Calculated properties

When the reaction O-Zr(NMe2)3* + H2O → O-Zr(NMe2)2(OH)* + HNMe2 (co-reactant's ligand exchange; following O-H* + Zr(NMe2)4 → O-Zr(NMe2)3* + HNMe2; the grafted Zr is bonded to one O and one OH of the surface) on hydroxylated (101) surface of α-cristobalite SiO$_2$, 4.9 OH nm⁻², all single silanols (periodic surface cell, 1.63 nm²) is calculated with r2SCAN+rVV10 (remark: other bonds change too; the starting surface has a lower form), the zero-point correction to the activation barrier (from the start of the path) is -0.10 eV, the zero-point correction to the transition-state energy (relative to the separated reactants) is 0.04 eV and the zero-point correction to the reaction energy (from the separated reactants to the separated products) is 0.07 eV.

When the etch step *AlI + *I → AlI2(g) (the Al is an adatom, and takes I from the terrace) on Al(111) with 0.9 I per nm² on its terrace (1.10 nm² cell) is calculated with r2SCAN+rVV10 (remark: the saddle may be that of another motion), the zero-point correction to the activation barrier is 0.00 eV.